crystal  space group  theory  result
Al2PtLa  Cmcm  r²SCAN  absolute value of eQV_zz/h at the aluminum nucleus 8.93 MHz; frequency of the uppermost Al NQR line 2.67 MHz
C13H17ClN2O3S  P-1  r²SCAN+rVV10  absolute value of eQV_zz/h at the chlorine nucleus 64.7 MHz; frequency of the uppermost Cl NQR line 32.4 MHz
In4MnCaO8  R3m  r²SCAN+U  absolute value of eQV_zz/h at the manganese nucleus 9.00 MHz; frequency of the uppermost Mn NQR line 2.69 MHz
Zr2N2Se  P-3m1  r²SCAN  absolute value of eQV_zz/h at the nitrogen nucleus 0.387 MHz; frequency of the uppermost N NQR line 0.290 MHz; selenium electric field gradient (V_zz) 8.46 ×10²¹ V/m²; Se-site field-gradient asymmetry parameter 0.00
Zr2TiIr2  Immm  r²SCAN  absolute value of eQV_zz/h at the titanium nucleus 51.8 MHz; frequency of the uppermost Ti NQR line 10.7 MHz
MnMgO2  Fd-3m  r²SCAN+U  absolute value of eQV_zz/h at the manganese nucleus 7.61 MHz; frequency of the uppermost Mn NQR line 2.28 MHz; oxygen electric field gradient (V_zz) 0.039 ×10²¹ V/m²; O-site field-gradient asymmetry parameter 0.63; absolute value of eQV_zz/h at the oxygen nucleus 0.024 MHz; frequency of the uppermost O NQR line 0.007 MHz
Cu2MgGe  Cmcm  r²SCAN  absolute value of eQV_zz/h at the copper nucleus 11.7 MHz; frequency of the uppermost Cu NQR line 5.87 MHz; germanium electric field gradient (V_zz) 3.70 ×10²¹ V/m²; Ge-site field-gradient asymmetry parameter 0.55; absolute value of eQV_zz/h at the germanium nucleus 17.5 MHz; frequency of the uppermost Ge NQR line 2.85 MHz
TiK2SeS2  Cmcm  r²SCAN+rVV10  absolute value of eQV_zz/h at the sulfur nucleus 3.20 MHz; frequency of the uppermost S NQR line 1.77 MHz